Computed values

KNa5V2O2S6 (space group P21) was studied in HSE06, where its average volume per atom equals 22.5 A^3/atom.

CuBS2 (space group P-4m2, No. 115) was studied in r2SCAN, where its magnetic moment per atom equals 0.00 Bohr magnetons per atom.

Hf4CN3 (space group R-3m, No. 166) was studied in r2SCAN, from the optical spectrum, where its intraband plasma energy ħω_p equals 4.43 eV.

PtAl4 (space group Cmmm) was studied in r2SCAN, where its average volume per atom equals 16.8 A^3/atom.

Ti2TaVC4 (space group P6_3/mmc, No. 194) was studied in r2SCAN, where its ρ equals 7.75 g cm⁻³, its energy of cohesion equals 7.38 eV per atom and its D(EF) equals 0.095 per eV per atom.

Ca2Cu3Zn8Al6 (space group P-1) was studied in r2SCAN, where its E_compound − E_competing phases equals 7 meV/atom and its D(EF) equals 0.20 per eV per atom.

Within r2SCAN, ThVN3 (space group R3c, No. 161) is found to have a magnetic moment per atom of 0.00 Bohr magnetons per atom.

GeSi2O6 (space group P32) was studied in r2SCAN, where its magnetic moment per atom equals 0.00 Bohr magnetons per atom.